hexagonal GaN, In_{Ga}–Zn_{Ga} center, charge 0, spin 1/2, about Cs symmetry, nucleus: Ga with 4 N at 1.93 to 1.96 Å, 1.95 Å from the atom with the most spin, mean of 2 alike
functional: HSE
⁶⁹Ga quadrupolar coupling constant CQ: 11.5 MHz
η: 0.37
N↑ − N↓ in the atom's Voronoi cell: -0.004 electrons
PAW-sphere s spin population of the atom: -0.004 electrons
p-orbital spin population in the atom's PAW sphere: -0.005 electrons
Nd↑ − Nd↓ in the atom's PAW sphere: 0.007 electrons

β-Ga2O3 (C2/m), In_{Ga}–V_{O} center, charge +1, spin 1/2, on the Ga site with 4 O at a mean 1.84 Å and the O site with 3 Ga at a mean 1.91 Å, about Cs symmetry, nucleus: Ga with 5 O at 1.90 to 2.03 Å, 3.31 Å from the atom with the most spin, mean of 2 alike
functional: HSE
remark: this charge is never the stable one
⁶⁹Ga quadrupolar coupling constant CQ: 24.1 MHz
η: 0.55
N↑ − N↓ in the atom's Voronoi cell: 0.068 electrons
PAW-sphere s spin population of the atom: 0.003 electrons
p-orbital spin population in the atom's PAW sphere: 0.007 electrons
Nd↑ − Nd↓ in the atom's PAW sphere: 0.006 electrons